Calculated properties

When La2NTe (space group Cccm, No. 66) is calculated with r2SCAN+rVV10, the electron mass (along a) is 0.47 m_e, the electron mass (along c) is 0.82 m_e and the electron mass (along b) is 1.5 m_e.

When Cs2RuCl4F2 (space group I4/mmm, No. 139) is calculated with r2SCAN+rVV10, the electron mass (in the ab plane) is 37 m_e and the electron mass (along c) is 18 m_e.

We ran r2SCAN+rVV10 on SrICl (space group P21/m, No. 11) and found that its electron mass (at 17° from c) is 0.83 m_e, its electron mass (along b) is 0.88 m_e and its electron mass (at 17° from the normal to the bc plane) is 1.6 m_e.

When brannerite-type MgV2O6 (space group C2/m) is calculated with r2SCAN, the electron mass (along b) is 1.8 m_e, the electron mass (at 6° from the normal to the bc plane) is 5.0 m_e and the electron mass (at 6° from c) is 17 m_e.

When LiSrMoF6 (space group P312, No. 149) is calculated with r2SCAN+U, the electron mass (in the ab plane) is 0.60 m_e and the electron mass (along c) is 0.59 m_e.

When PtCOCl2 (space group P42/m, No. 84) is calculated with r2SCAN+rVV10, the electron mass (in the ab plane) is 9.7 m_e and the electron mass (along c) is 5.8 m_e.

We ran r2SCAN+rVV10 on Cd5Te4Se (space group P3m1, No. 156) and found that its electron mass (in the ab plane) is 0.13 m_e and its electron mass (along c) is 0.18 m_e.

When BaAu2SnSe4 (space group C2221) is calculated with r2SCAN+rVV10, the electron mass (along a) is 0.43 m_e, the electron mass (along c) is 0.44 m_e and the electron mass (along b) is 0.66 m_e.

We ran r2SCAN on SrTi(PO4)2 (space group C2/m) and found that its electron mass (along b) is 1.2 m_e and its electron mass (at 2° from c) is 23 m_e.

We ran r2SCAN on BaCuHgF6 (space group C2, No. 5) and found that its electron mass (at 4° from [101]) is 6.1 m_e.

When Bi3CuO6 (space group P2/m, No. 10) is calculated with r2SCAN, the electron mass (along a) is 1.8 m_e, the electron mass (along b) is 1.8 m_e and the electron mass (normal to the ab plane) is 17 m_e.

When AuSiAs (space group R3m) is calculated with r2SCAN, the electron mass (in the ab plane) is 0.20 m_e and the electron mass (along c) is 0.17 m_e.

We ran r2SCAN on Rb3(O2)2F (space group Immm, No. 71) and found that its electron mass (along a) is 3.2 m_e, its electron mass (along b) is 9.7 m_e and its electron mass (along c) is 49 m_e.

We ran r2SCAN+rVV10 on Na2Zr(OH)6 (space group P-3, No. 147) and found that its electron mass (in the ab plane) is 7.4 m_e and its electron mass (along c) is 1.5 m_e.

We ran r2SCAN+rVV10 on Ca2ZnSb2 (space group Cmc21, No. 36) and found that its electron mass (along a) is 0.13 m_e, its electron mass (along c) is 0.75 m_e and its electron mass (along b) is 0.98 m_e.

When C12H8Ag3N3O7 (space group P-1) is calculated with r2SCAN+rVV10, the electron mass (at 10° from c) is 2.2 m_e, the electron mass (at 11° from the normal to the bc plane) is 4.8 m_e and the electron mass (at 11° from the normal to the ac plane) is 17 m_e.